DFT results

[r²SCAN+U+rVV10] C4H20Cl4CoN2O4 [P-1, No. 2]: formation enthalpy = -0.67 eV atom⁻¹